Calculated properties

monoclinic MgHgZn₂Se₄ [Cm, monoclinic], silver atom occupying a mercury lattice site, substituted fraction x = 1/4 by r2SCAN+rVV10+SOC (remark: doubtful: it includes the strain energy of another functional's geometry) => substitutional energy 0.93 eV
Rh [Fm-3m] by TPSS => DOS near EF (about ±0.4 eV) 1.392 states/eV per atom
orthorhombic Ni₅Al₃ [Cmmm, orthorhombic], manganese atom occupying a nickel lattice site (next to 4 Al and 8 Ni), substituted fraction x = 1/20 by DFT-PBEsol => DOS near EF (about ±0.4 eV) 0.508 states/eV per atom, degree of spin polarisation around EF -7.56 %, net magnetic moment of the simulation cell (spin only) 3.277 μ_B, max. atomic spin moment ms 2.920 μ_B
PdAu2Sn3 [R-3c] by r2SCAN+rVV10 => DOS near EF (about ±0.4 eV) 0.337 states/eV per atom